Computed values

| Compound | Space group | Method | Main component Vzz of the EFG tensor at Cu [×10²¹ V/m²] | ηQ(Cu) | Cu quadrupolar coupling magnitude [MHz] | Highest ν_NQR(Cu) [MHz] | Main component Vzz of the EFG tensor at In [×10²¹ V/m²] | ηQ(In) |
|---|---|---|---|---|---|---|---|---|
| CuGa3In | No. 11 | DFT (r2SCAN) | -1.20 | 0.26 | 6.40 | 3.24 | 7.43 | 0.50 |